First-principles data

Formula	Case	Method	Remark	Coverage-induced change in adsorption energy from the clean surface (positive if weaker) [eV]
atomic H adsorbed on Ir(211) precovered with 1.6 (Cp) per nm²	1.82 nm² cell	rev-vdW-DF2	this method missed its lab check on clean surfaces; the clean surface's cell may differ in width	0.01
Al(CH3)3 on the (0001) surface of ruthenium precovered with 11.8 fluorine atoms per nm²	A = 1.02 nm²	r2SCAN+rVV10//rev-vdW-DF2	the same calculation in rev-vdW-DF2 missed its lab check on clean surfaces; it may split as it lands; an adsorbed state may be short-lived; it binds differently on the clean surface	0.14